Simulation summary

According to DD-PBE0 on HSE06 geometries, boron substituting for silicon paired with carbon substituting for silicon (B_Si–C_Si) in β-Si3N4 (charge +1, spin 1, about Cs symmetry, nucleus: N with 3 Si at 1.70 to 1.73 Å, 2.59 Å from the atom with the most spin) has an isotropic ¹⁴N hyperfine coupling a of 3.43 MHz, an axial ¹⁴N hyperfine coupling b (A∥ = a + 2b) of 2.33 MHz, a quadrupole coupling eQVzz/h of ¹⁴N of -2.02 MHz and a net spin on the atom (in its Voronoi cell) of 0.076 electrons.